Calculations on Al4 Cu1 Mo1 (space group I4/mmm) with AM05 yield a density of states N(E) averaged over approximately E<sub>F</sub> ± 0.4 eV of 0.181 states/eV per atom.
With DFT-r2SCAN, we obtain for Al5 La1 Rh1 (space group P4/mmm) a density of states N(E) averaged over approximately E<sub>F</sub> ± 0.4 eV of 0.270 states/eV per atom.
Calculations on Ca5 Hg3 (space group Fmmm) with BEEF-vdW yield a density of states N(E) averaged over approximately E<sub>F</sub> ± 0.4 eV of 0.905 states/eV per atom.
Calculations on Pt4 Sn1 (space group C2/c) with r2SCAN+SOC yield a density of states N(E) averaged over approximately E<sub>F</sub> ± 0.4 eV of 0.567 states/eV per atom.
With DFT-r2SCAN, we obtain for substitutional rhenium on the manganese site in Ba1 Mn1 P2 Rh1 (space group I-4m2) (1 out of 5) a density of states N(E) averaged over approximately E<sub>F</sub> ± 0.4 eV of 0.507 states/eV per atom.
Calculations on substitutional bismuth on the niobium site (next to 2 C and 4 N) in C1 N3 Nb2 Ta2 (space group Cm) (Bi doping level: 25%) with WC yield a density of states N(E) averaged over approximately E<sub>F</sub> ± 0.4 eV of 0.350 states/eV per atom.
Calculations on Al2 Ca1 Cu4 Hf1 (space group P-6m2) with AM05 yield a density of states N(E) averaged over approximately E<sub>F</sub> ± 0.4 eV of 0.436 states/eV per atom.
With MS1, we obtain for a neutral Si vacancy (site 1 of 3) in La2Pt3AgSi4 (space group P-4m2) (40-atom cell) a density of states N(E) averaged over approximately E<sub>F</sub> ± 0.4 eV of 0.457 states/eV per atom.
Calculations on Cl1 Pd16 Te15 (space group P-6m2) with DFT-HSE06 yield a density of states N(E) averaged over approximately E<sub>F</sub> ± 0.4 eV of 0.427 states/eV per atom.
With DFT-r2SCAN, we obtain for diplatinum silicide (Pt<sub>2</sub>Si) (space group I4/mmm) a density of states N(E) averaged over approximately E<sub>F</sub> ± 0.4 eV of 0.255 states/eV per atom.
With vdW-DF-C09, we obtain for substitutional cadmium on the gold site in purple plague (AuAl<sub>2</sub>) (1 out of 8) a density of states N(E) averaged over approximately E<sub>F</sub> ± 0.4 eV of 0.275 states/eV per atom.
Calculations on Y6NiSb2 (space group P-62m) with DFT (LDA) yield a density of states N(E) averaged over approximately E<sub>F</sub> ± 0.4 eV of 1.222 states/eV per atom and a maximum spin magnetic moment on a single atom of 0.000 μ_B.
With DFT-HSE06, we obtain for Ni1 Pt3 Si3 Ti1 (space group Cmm2) a density of states N(E) averaged over approximately E<sub>F</sub> ± 0.4 eV of 0.350 states/eV per atom.
With DFT-HSE06, we obtain for substitutional silicon on the gallium site in C1 Ga2 Ti6 (space group Fm-3m) (1 out of 8) a density of states N(E) averaged over approximately E<sub>F</sub> ± 0.4 eV of 0.572 states/eV per atom, an electron spin polarization in an energy window around E<sub>F</sub> of -16.15 % and a maximum spin magnetic moment on a single atom of 0.378 μ_B.
With DFT-PBEsol, we obtain for Pd3RhNi4As2P2 (space group I4mm) a density of states N(E) averaged over approximately E<sub>F</sub> ± 0.4 eV of 0.566 states/eV per atom, an arithmetic mean of the Voigt and Reuss shear moduli of 25.77 GPa, a VRH Young's modulus of 74.00 GPa, a highest Γ-point phonon frequency of the simulation cell of 416.0 cm⁻¹, an E<sub>mix</sub> (ref. Rh<sub>2</sub>Ni<sub>2</sub>AsP and Pd<sub>2</sub>Ni<sub>2</sub>AsP, both P4mm) of 7.823 meV atom⁻¹ and a Poisson's ratio (Voigt–Reuss–Hill average) of 0.436.
Calculations on Bi2 Ca1 Nb1 O8 (space group Cmmm) with DFT-r2SCAN yield a density of states N(E) averaged over approximately E<sub>F</sub> ± 0.4 eV of 0.155 states/eV per atom.